compound	symmetry	case	method	result
Ta2NiS6	No. 162	-	r2SCAN+rVV10	E_f -0.93 eV/atom
HgMo2Te4	P-6m2	-	r2SCAN+rVV10	E_f -0.24 eV/atom
ZrZnAl2(100) surface	No. 123	-	r²SCAN	surface energy σ 1.81 J/m2
CsC8Bi3	No. 11	-	r2SCAN+rVV10	volume 21.4 Å3/atom
MoTc2Si	No. 225	-	revTPSS	calculated density 9.63 g/cm^3; total density of states (TDOS) at E_F 0.50 per eV per atom
Au3Zn	I4/mmm	(116) surface	r²SCAN	surface energy σ 0.94 J/m2
B14As3P11	P3m1	-	DD-RSH-CAM with spin-orbit coupling	computed E_g 1.25 eV
Ir3In6Te(131) surface	No. 42	-	r²SCAN	surface energy σ 0.96 J/m2